Computed values

We ran HSE06 on r²SCAN geometries on a Ga atom (bonded to 5 O; 4.00 Å from the defect) at an O vacancy (charge 0; the missing O was bonded to 3 Ga; nearest metals Ga at 1.5 Å, Ga at 1.6 Å, Ga at 2.1 Å, Ga at 3.6 Å and Ga at 3.7 Å) in amorphous Ga-Zn-O with Ga:Zn = 5:1 (remark: such values missed their lab check; a learned potential made the glass) and found that its ⁷¹Ga quadrupole coupling C_Q (eQV_zz/h) is 13.1 MHz.
We ran HSE06 on r²SCAN geometries on a Ga atom (bonded to 4 O at 1.79 to 1.93 Å) (the lower in coupling of 2 such) in Ga₂O₃ in the amorphous state (quenched, defect-free, sample ID 6) (remark: such values missed their lab check; a learned potential made the glass) and found that its ⁷¹Ga quadrupole coupling C_Q (eQV_zz/h) is -31.4 MHz.
When a Ga atom (bonded to 5 O at 1.85 to 2.09 Å) in amorphous In-Ga-O with In:Ga = 1:5 (quenched, defect-free, sample ID 3) is calculated with HSE06 on r²SCAN geometries (remark: such values missed their lab check; a learned potential made the glass), the ⁷¹Ga quadrupole coupling C_Q (eQV_zz/h) is 15.2 MHz.
We ran HSE06 on r²SCAN geometries on a Ga atom (bonded to 4 O; 3.68 Å from the defect) at an O vacancy with one H 2.5 Å away (charge -1; as H on metal; the missing O was bonded to 2 In, 1 Ga and 1 Zn; the metals nearest to the vacant site are In at 1.8 Å, In at 1.9 Å, Ga at 2.3 Å, Zn at 2.5 Å and Zn at 3.7 Å) in amorphous phase of In-Ga-Zn-O with 1:3:2 cation stoichiometry (remark: such values missed their lab check; a learned potential made the glass; metals trap two of the electrons, and in HSE06 such forms are almost never as stable as charge +1) and found that its ⁷¹Ga quadrupole coupling C_Q (eQV_zz/h) is 17.8 MHz.
When a Ga atom (neighbours O at 1.83, 1.85 and 1.85 Å; H at 1.58 Å; nearest metal Zn at 2.95 Å; 1.58 Å from the defect) at interstitial H (charge -1; as H on metal; nearest metals Ga at 1.6 Å, Ga at 2.0 Å, Ga at 2.9 Å, In at 3.0 Å and Zn at 3.3 Å) in amorphous In-Ga-Zn oxide (In:Ga:Zn = 1:3:6) is calculated with DFT-r2SCAN (remark: such values missed their lab check; a learned potential made the glass; usually not the lowest form at this charge), the ⁷¹Ga quadrupole coupling C_Q (eQV_zz/h) is -13.1 MHz and the quadrupole asymmetry parameter η is 0.78.
When a Ga atom (bonded to 4 O; 3.34 Å from the defect) at an O vacancy holding two H (charge 0; as two H on metals; the missing O was bonded to 2 Ga and 2 Zn; nearest metals Zn at 1.7 Å, Ga at 2.0 Å, Ga at 2.2 Å, Zn at 2.4 Å and Zn at 3.5 Å) in amorphous Ga-Zn oxide (Ga:Zn = 2:1) is calculated with LAK on r²SCAN geometries (remark: such values missed their lab check; a learned potential made the glass), the ⁷¹Ga quadrupole coupling C_Q (eQV_zz/h) is 25.1 MHz.
When a Ga atom (bonded to 4 O; 3.86 Å from the defect) at an O vacancy with one H 3.4 Å away (charge -1; as H on metal; the missing O was bonded to 2 In, 1 Ga and 1 Zn; the metals nearest to the vacant site are In at 1.5 Å, In at 1.8 Å, In at 2.6 Å, In at 2.8 Å and Ga at 3.4 Å) in amorphous phase of In-Ga-Zn-O with 2:3:1 cation stoichiometry is calculated with HSE06 on r²SCAN geometries (remark: such values missed their lab check; a learned potential made the glass; metals trap two of the electrons, and in HSE06 such forms are almost never as stable as charge +1), the ⁷¹Ga quadrupole coupling C_Q (eQV_zz/h) is -20.7 MHz.
When a Ga atom (bonded to 4 O; 3.35 Å from the defect) at an O vacancy (charge +2; the missing O was bonded to 1 Ga and 3 Zn; nearest metals Ga at 2.2 Å, Zn at 2.7 Å, Zn at 2.8 Å, Zn at 2.8 Å and Zn at 3.1 Å) in amorphous Ga-Zn-O with Ga:Zn = 1:1 is calculated with HSE06 on r²SCAN geometries (remark: such values missed their lab check; a learned potential made the glass; includes a lasting rearrangement of the glass), the ⁷¹Ga quadrupole coupling C_Q (eQV_zz/h) is 10.3 MHz.
When a Ga atom (bonded to 4 O; to 5 O without the defect; 2.42 Å from the defect) at an O vacancy holding two H (charge 0; as two H on metals; the missing O was bonded to 3 Ga; nearest metals Ga at 1.6 Å, Ga at 2.1 Å, Ga at 2.4 Å, In at 3.3 Å and Ga at 3.4 Å) in amorphous In-Ga oxide (In:Ga = 1:1) is calculated with LAK on r²SCAN geometries (remark: such values missed their lab check; a learned potential made the glass; includes a lasting rearrangement of the glass), the ⁷¹Ga quadrupole coupling C_Q (eQV_zz/h) is 18.3 MHz.
We ran DFT-r2SCAN on a Ga atom (neighbours O at 1.90, 1.92, 2.06 and 2.12 Å; H at 1.60 Å; nearest metal Zn at 2.86 Å; 1.6 Å from the defect) at interstitial H (charge -1; as H on metal; nearest metals Ga at 1.6 Å, In at 2.1 Å, Zn at 2.9 Å, Zn at 3.4 Å and Zn at 3.4 Å) in amorphous phase of In-Ga-Zn-O with 1:2:1 cation stoichiometry (remark: such values missed their lab check; a learned potential made the glass; usually not the lowest form at this charge; includes a lasting rearrangement of the glass) and found that its ⁷¹Ga quadrupole coupling C_Q (eQV_zz/h) is 22.0 MHz and its quadrupole asymmetry parameter η is 0.82.
We ran LAK on r²SCAN geometries on a Ga atom (bonded to 5 O; to 6 O without the defect; 2.43 Å from the defect) at an O vacancy (charge +2; the missing O was bonded to 3 Ga; nearest metals Ga at 2.4 Å, Ga at 2.7 Å, Ga at 2.9 Å, Ga at 3.3 Å and Ga at 3.5 Å) in amorphous phase of In-Ga-Zn-O with 1:4:1 cation stoichiometry (remark: such values missed their lab check; a learned potential made the glass) and found that its ⁷¹Ga quadrupole coupling C_Q (eQV_zz/h) is 18.9 MHz.
We ran HSE06 on r²SCAN geometries on a Ga atom (bonded to 4 O; 2.23 Å from the defect) at interstitial H (charge -1; as a hydroxyl; nearest metals Ga at 2.2 Å, Ga at 2.5 Å, Zn at 2.6 Å, Zn at 2.6 Å and Zn at 2.9 Å) in amorphous Ga-Zn-O with Ga:Zn = 1:5 (remark: such values missed their lab check; a learned potential made the glass; it may ionize in a larger cell; metals trap two of the electrons, and in HSE06 such forms are almost never as stable as charge +1) and found that its ⁷¹Ga quadrupole coupling C_Q (eQV_zz/h) is -13.3 MHz.
When a Ga atom (bonded to 4 O; 2.94 Å from the defect) at interstitial H (charge +1; as a hydroxyl; nearest metals Zn at 2.3 Å, Zn at 2.5 Å, Ga at 2.6 Å, Zn at 2.8 Å and Ga at 2.9 Å) in amorphous Ga-Zn-O with Ga:Zn = 1:2 is calculated with HSE06 on r²SCAN geometries (remark: such values missed their lab check; a learned potential made the glass; includes a lasting rearrangement of the glass; the sign means little, as η is near 1), the ⁷¹Ga quadrupole coupling C_Q (eQV_zz/h) is -9.6 MHz.
When a Ga atom (bonded to 5 O at 1.84 to 2.15 Å) in amorphous In-Ga-O with In:Ga = 1:2 (quenched, defect-free, sample ID 6) is calculated with DFT-r2SCAN (remark: such values missed their lab check; a learned potential made the glass), the ⁷¹Ga quadrupole coupling C_Q (eQV_zz/h) is -30.6 MHz and the quadrupole asymmetry parameter η is 0.33.
We ran HSE06 on r²SCAN geometries on a Ga atom (bonded to 4 O; to 5 O without the defect; 2.70 Å from the defect) at interstitial H (charge +1; as a hydroxyl; nearest metals Zn at 2.3 Å, Zn at 2.6 Å, In at 2.7 Å, Ga at 2.7 Å and Zn at 2.7 Å) in amorphous InGaZnO₄ quenched at 270 K/ps (remark: such values missed their lab check; a learned potential made the glass) and found that its ⁷¹Ga quadrupole coupling C_Q (eQV_zz/h) is 13.4 MHz.
When a Ga atom (bonded to 4 O; 2.54 Å from the defect) at interstitial H (charge -1; as a hydroxyl; nearest metals Ga at 2.5 Å, Zn at 2.6 Å, Zn at 2.6 Å, Zn at 2.9 Å and Ga at 2.9 Å) in amorphous phase of In-Ga-Zn-O with 1:1:4 cation stoichiometry is calculated with LAK on r²SCAN geometries (remark: such values missed their lab check; a learned potential made the glass; it may ionize in a larger cell; metals trap two of the electrons, and in HSE06 such forms are almost never as stable as charge +1), the ⁷¹Ga quadrupole coupling C_Q (eQV_zz/h) is 15.4 MHz.
We ran HSE06 on r²SCAN geometries on a Ga atom (bonded to 4 O; to 5 O without the defect; 3.76 Å from the defect) at an O vacancy (charge +2; the missing O was bonded to 3 In; nearest metals In at 2.3 Å, In at 2.5 Å, In at 2.8 Å, In at 3.0 Å and In at 3.1 Å) in amorphous phase of In-Ga-Zn-O with 4:1:1 cation stoichiometry (remark: such values missed their lab check; a learned potential made the glass) and found that its ⁷¹Ga quadrupole coupling C_Q (eQV_zz/h) is 15.5 MHz.
We ran DFT-r2SCAN on a Ga atom (bonded to 5 O; 3.19 Å from the defect) at interstitial H (charge -1; as a hydroxyl; nearest metals Ga at 2.3 Å, Ga at 2.5 Å, Ga at 2.6 Å, Zn at 2.6 Å and In at 2.6 Å) in amorphous phase of In-Ga-Zn-O with 2:1:2 cation stoichiometry (remark: such values missed their lab check; a learned potential made the glass; metals trap two of the electrons, and in HSE06 such forms are almost never as stable as charge +1; includes a lasting rearrangement of the glass) and found that its ⁷¹Ga quadrupole coupling C_Q (eQV_zz/h) is -16.2 MHz and its quadrupole asymmetry parameter η is 0.59.
When a Ga atom (neighbours O at 1.91, 1.94, 2.01 and 2.11 Å; H at 1.60 Å; nearest metal Ga at 3.11 Å; 1.6 Å from the defect) at interstitial H (charge -1; as H on metal; nearest metals Ga at 1.6 Å, Ga at 2.9 Å, In at 2.9 Å, In at 3.0 Å and Ga at 3.2 Å) in amorphous In-Ga oxide (In:Ga = 3:1) is calculated with LAK on r²SCAN geometries (remark: such values missed their lab check; a learned potential made the glass; usually not the lowest form at this charge), the ⁷¹Ga quadrupole coupling C_Q (eQV_zz/h) is 17.5 MHz and the quadrupole asymmetry parameter η is 0.25.